{"formula": "Cs₂MnF₂Br₄", "sg": "I4/mmm", "case": "keeping the Cs₂MnF₂Cl₄ lattice", "xc": "PBEsol", "mean distance to the nearest neighbour [Å]": 2.456, "mean distance from the Br site to its first shell of neighbours [Å]": 2.417}
{"formula": "Ge2Sn4Se5Te", "sg": "P3m1", "case": "+3% shear strain between [1-100] and [11-20]", "xc": "r2SCAN", "mean distance to the nearest neighbour [Å]": 2.797, "shortest distance from Te to its first shell of neighbours [Å]": 2.822, "longest distance from Te to its first shell of neighbours [Å]": 3.402}
{"formula": "La₂SbSe", "sg": "Fd3̄m", "case": "+2.4% biaxial (001) strain at constant perpendicular cell length", "xc": "r2SCAN", "mean distance to the nearest neighbour [Å]": 3.146, "shortest distance from Se to its first shell of neighbours [Å]": 3.123, "longest distance from Se to its first shell of neighbours [Å]": 3.214}
{"formula": "ordered InAs₀.₅P₀.₅", "sg": "P4/mmm", "case": "applied [001]–[110] shear of +2.25%", "xc": "r2SCAN", "mean distance to the nearest neighbour [Å]": 2.792, "shortest distance from P to its first shell of neighbours [Å]": 2.792, "longest distance from P to its first shell of neighbours [Å]": 2.811}